Simulation summary

According to DLPNO-CCSD(T)/CBS//B3LYP-D4 plus ωB97M-V/SMD solvation with no outer waters and a literature proton hydration energy, the aqueous half-reaction [Au(C2O4)(OH)(H2O)] + 2 e⁻ ⇌ [Au(C2O4)(OH)]²⁻ + H2O (ligand, in any protonation state: oxalate) (remark: the same calculation in ωB97M-V/SMD missed its lab check; the method's mean absolute error on like measurements is 0.29 V) has a standard reduction potential vs SHE of 0.96 V.
According to HSE06-D3(BJ)//r²SCAN+rVV10, the reaction C6H15OSi* + H* → C6H16OSi at a full inhibitor layer of butyl(dimethylamino)dimethylsilane (bound by SiMe2(nBu)(NMe2) + H* → SiC6H15* + C2H7N; 2.1 per nm²) on amorphous SiO2 with 4.1 OH per nm² (1.45 nm² cell) (remark: r2SCAN+rVV10 missed its lab check on layers' densities and losses; a higher saddle may lie on the way; an unconfirmed saddle; one patch of a glass that a learned potential made; the saddle covers only part of the step; the slab has a lower form) has an activation barrier of 1.98 eV.
At the DFT-PBEsol level, t-Hf₀.₅Zr₀.₅O₂ (space group P42/nmc) with 6.25% La on cation sites, 1.56% compensating V_O and 3.12% uncompensated V_O, each per O site (fully relaxed, single Hf₁₅Zr₁₅La₂O₆₁ SQS) (remark: the same calculation in r2SCAN+rVV10 missed its lab check; the tetragonal cell is distorted, and is tetragonal only on average) shows a mean static permittivity (at fixed strain) of 35.3, a lowest principal static permittivity (at fixed strain) of 24.7, a middle principal static permittivity (at fixed strain) of 36.8 and a highest principal static permittivity (at fixed strain) of 44.5.
At the rev-vdW-DF2//r²SCAN+rVV10 level, the reaction SiH2Cl* → SiH2* + Cl* (decomposition of an adsorbed fragment; the group's Cl moves to a surface Si atom that is three or more bonds from its site, and its Si atom bonds to a surface Si atom that is two bonds from its site) at the two atoms of one dimer (Si-SiH2Cl and Si-Cl) on otherwise clean Si (001)-2×1 surface with −1.5% in-plane lattice strain (in-plane supercell area 2.29 nm²) (remark: not checked against measurements) shows a reaction energy (to the product, at the best site found) of -0.74 eV.
According to PBEsol ΔSCF on r²SCAN+rVV10 geometries, an O atom (in O3Ru; bonded to Ru, and to Si of the surface) of reacted RuO4 (split into O3Ru (on Ge and Si) and O (on Si)) on H/Si₀.₅Ge₀.₅(100)-(2×1) with two H per dimer, one on each atom (surface concentration Γ = 0.82 nm⁻²) (remark: not checked against measurements; one random arrangement of the alloy; other products may be lower) has a core-level O 1s binding-energy shift (relative to O bonded to Ru in gaseous RuO4) of -4.15 eV.
According to optB88-vdW//rev-vdW-DF2, the reaction (EtCp)* → cyclo[C(CHCH3)CHCHCHCH]* + H* on Ir(211) (remark: not checked against measurements) has a reaction energy (each species adsorbed separately) of -0.46 eV.
According to DFT (r2SCAN), interstitial Cl in amorphous In-Ga-Zn oxide (In:Ga:Zn = 2:1:2) (charge -1, as a chloride ion, with Cl bonded to Zn at 2.26 Å, Ga at 2.37 Å) (remark: a learned potential made the glass) has a highest harmonic wavenumber of the defect's atoms, with the host held of 286 cm-1 and a Bader charge of that Cl of -0.64 e.
According to harmonic transition-state theory on RPBE//rev-vdW-DF2, breakdown of CHCHCHCHCH already adsorbed on N/Ti-terminated TiN(100) into CHCHCHCH* and CH* has a log10 of the forward rate constant in s⁻¹ (200 °C) of -4.3, a log10 of the forward rate constant in s⁻¹ (300 °C) of -1.3, a log10 of the forward rate constant in s⁻¹ (400 °C) of 0.8 and a log10 of the backward rate constant in s⁻¹ (300 °C, per site at unit coverages) of 7.6.
At the B2GP-PLYP-D3(BJ)//ωB97X-D3(BJ) level, the gas-phase ion-pair formation e⁻ + InMe2(CH2tBu) → InMe2⁻ + CH2tBu⁺ (rearranged) + e⁻ (remark: not checked against measurements) shows a thermochemical threshold energy at 0 K of 7.81 eV.
At the rev-vdW-DF2//r²SCAN+rVV10 level, the reaction In (adatom) + Ga (top layer) → In (top layer) + Ga (adatom) (an adatom's exchange into the top layer) on clean GaN(11-20) (1.14 nm² cell) (remark: not checked against measurements) shows a reaction energy of 1.21 eV.
According to r²SCAN+rVV10, the reaction Mo(PhEt)2 → C16H19Mo* + H* (by C-H scission; Mo(PhEt)2 = bis(ethylbenzene)molybdenum) at a full inhibitor layer of aniline (bound by aniline → C6H6N* + ½ H2; 2.0 per nm²) on clean W(110) (in-plane cell area 1.48 nm²) has a reacting C-H distance at the transition state of 1.44 Å, a reacting H-W distance at the transition state of 1.87 Å and a reacting C-W distance at the transition state of 2.32 Å.
According to LC-ωPBE-D3(BJ)/SMD//B3LYP-D4, the aqueous cleavage of the Si-H bond of Si(SiH3)3-H (a cluster model of silicon) by HF2⁻ with NH4⁺ (3 extra explicit H2O, [preassociated etchant] = 1 M, associative mechanism) (remark: this method missed its lab check; the change with temperature is unreliable) has a log10 of the Eyring rate per bond in s⁻¹ (80 °C, 1 mol/L of preassociated etchant) of -2.0.